Ag<sub>3</sub>InGa<sub>2</sub>Se<sub>6</sub> (I-4) by HSE06 => volume 26.2 Å³/atom
Ti5Al3 (I4/mcm) by PET-OMat-S (machine-learned potential) => volume 16.8 Å³/atom
CaCoC (P4/nmm) by r2SCAN => volume 15.4 Å³/atom
SnVMoS6 (P3m1), at 4 GPa by rev-vdW-DF2 => volume 17.7 Å³/atom